Computed values

* reaction AlH3(N(CH3)3)* → AlH3* + N(CH3)3* on Al-terminated γ-TiAl(110) precovered with 8.8 Cl per nm², in-plane cell area 1.37 nm²: harmonic transition-state theory on rev-vdW-DF2 (remark: this method missed its lab check on clean surfaces' barriers; the layer has a lower arrangement that the search missed; the surface itself rearranges; counts from the reactant's rearranged layer; the search may have missed a lower arrangement of the layer; may include a further rebuilding of the surface; the layer is metastable; only an estimate, as no saddle converged; may be too fast, as any rise to the separated fragments isn't counted) base-10 logarithm of the reaction probability per incident gas molecule at 300 °C, if not blocked by the layer 0.0